Computed values

Crystal	Space group	Functional	Atomic volume [Å^3/atom]
CoGe4La2Rh	Amm2, No. 38	r2SCAN	20.0